First-principles data

According to LAK, a neutral Hf vacancy in HfZrS2Se2 (space group P21/m) (24-atom cell, from the pure elements) (remark: doubtful: it includes the strain energy of another functional's geometry) has an E_form of 6.38 eV.
At the GGA-PBEsol level, Au2CuSc3 (space group P4/mmm) shows a volume of 18.1 A^3/atom.
According to GGA-PBEsol, the V_La^{×} defect in LaRuSn (space group C2/m) (36-atom cell, from the pure elements) has an E_form of 4.37 eV.
According to r²SCAN, the K_Ag^{×} defect in Ag2FeKO8V2 (space group P-3) (42-atom cell) (remark: not the ground state) has a net magnetic moment of the simulation cell (spin only) of 15 Bohr magnetons and a maximum local spin moment of 4.028 Bohr magnetons.
According to r²SCAN, the (100) surface of NbNi8 (space group I4/mmm) (3.7 Å film) has an electronic DOS in a window of about ±0.2 eV centered on the Fermi energy of 1.030 states/eV per atom, a DOS spin polarization near EF of -58.92 % and a maximum local spin moment of 0.815 Bohr magnetons.
According to HSE, MnSe5Sn4 (space group I4) has a maximum local spin moment of 4.512 Bohr magnetons.
At the r²SCAN level, PbSSeSn(11-20) surface (space group R3m) (6.3 Å film) (remark: doubtful: the cells may differ in a second way, such as a distortion that only some of them made, so their differences needn't come from the stated change) shows a surface energy of 0.40 J m-2.
According to LDA, a neutral Sc vacancy in YScO2 (space group R-3m) (28-atom cell) (remark: doubtful) has a net magnetic moment of the simulation cell (spin only) of 0.215 Bohr magnetons and a maximum local spin moment of 0.035 Bohr magnetons.
According to GGA-PBEsol, In5NP3As (space group Cm) has a calculated bandgap energy of 0.00 eV.
At the PBEsol+D3 level, As substituting for Se in Cu3PSe4 (space group P-43m) (1 in 16) shows an electronic DOS in a window of about ±0.4 eV centered on the Fermi energy of 0.418 states/eV per atom.
According to HSE, substitutional vanadium on the tungsten site in MoSTe3W (space group Cm) (1 in 4) has a calculated highest occupied to lowest unoccupied eigenvalue gap of 0.133 eV.
According to optB86b-vdW, the (11-20) surface of YAgSe2 (space group P-3m1) (12.1 Å film) has a calculated direct gap Eg,dir of 1.611 eV.
According to r²SCAN, the Ru_Co defect in full-Heusler Co2FeSi (1 in 16) has an electronic DOS in a window of about ±0.4 eV centered on the Fermi energy of 0.331 states/eV per atom, a DOS spin polarization near EF of -14.63 % and a maximum local spin moment of 3.107 Bohr magnetons.
At the r2SCAN-L level, CuHf4Ir3 (space group I4/mmm) shows an E_f of -0.80 eV atom⁻¹.
According to GGA-PBEsol, the Zr_Al^{×} defect (site 2 of 3) in Al8NiZr2 (space group P4/mmm) (44-atom cell, from the pure elements) has an E_form of 0.36 eV.
At the r2SCAN+rVV10 level, IrO12Y6 (space group R-3) shows a maximum local spin moment of 1.405 Bohr magnetons.
According to MACE-MPA-0 (machine-learned potential), the Ge_Ga defect in CGa6Ta10 (space group P-31m) (1 in 12) has a substitution energy of -0.27 eV.
At the GGA-PBEsol level, BaIrAlO6 (space group P312) shows a C44 of 32.59 GPa, a Voigt-Reuss-Hill Poisson ratio ν_VRH of 0.330, a vL (polycrystal) of 4.943 km s⁻¹, an isotropic aggregate VS of 2.489 km s⁻¹ and an elastic Debye temperature θD of 343.7 K.
At the PBEsol+SOC level, L12 Ni3Pt (space group Pm-3m) shows a net magnetic moment μ of 0.55 μB/atom. As measured, it has a saturation moment per atom of 0.415 μB (Cu3Au type, 0 K, ordered state).
According to sX-LDA, H4KMgRb(100) surface (space group I4mm) (4.1 Å film) has an electron affinity (EA) of 0.87 eV.
At the HSEsol level, Sb6Y5Zr(010) surface (space group C2/m) (6.4 Å film) (remark: doubtful: it includes the strain energy of another functional's geometry) shows a surface energy of 1.27 J m-2.
According to PET-OMAD-S (machine-learned potential), SiGe (space group Pmma) has a volume of 21.3 A^3/atom.
At the GGA-PBEsol level, CoCu2Pt3(110) surface (space group Pmm2) (6.5 Å film) shows a mean NN distance of 2.559 angstrom, a film thickness (nucleus to nucleus) of 4.494 angstrom and a shortest nearest-neighbor distance of 2.498 angstrom.
At the HSE level, the v_V^{×} defect in Ca2Ir3V (space group P63/mmc) (36-atom cell) shows an electronic DOS in a window of about ±0.4 eV centered on the Fermi energy of 0.483 states/eV per atom.
According to HSE, CdCu2GeS3Te(010) surface (space group Cm) (11.9 Å film) has a surface energy of 0.40 J m-2.
According to GGA-PBEsol, the (11-20) surface of GaBNP (space group P3m1) (7.9 Å film) has an IP of 5.29 eV.
At the r²SCAN level, the V_Ga^{×} defect (next to 1 N) in As2Ga3N (space group C2221) (24-atom cell, from the pure elements) shows an E_form of 2.79 eV.
According to PET-OMat-S (machine-learned potential), the Te_Ga^{×} defect in AlGaIn2Te4 (space group I-42m) (32-atom cell, from the pure elements) has an E_form of 1.95 eV.
At the r²SCAN level, GeIn2Te (space group I-42d) shows a unit cell dimension a of 6.402 angstrom and a unit-cell parameter c of 12.79 angstrom.
At the r²SCAN level, CoMgO3(0001) surface (space group R-3) (18.0 Å film) shows a mean NN distance of 1.880 angstrom, a film thickness (nucleus to nucleus) of 15.74 angstrom and a shortest nearest-neighbor distance of 1.792 angstrom.
At the PBEsol+DMFT level, V2SnPtS7Te (space group Cm) shows a largest paramagnetic-state d-shell local moment at long times of 1.103 Bohr magnetons, a largest equal-time local magnetic moment of any d shell of 2.038 Bohr magnetons and a quasi-particle mass in units of the bare band mass of 2.103.
According to r²SCAN, CoGeTi (space group P63mc) has a volume of 13.8 A^3/atom.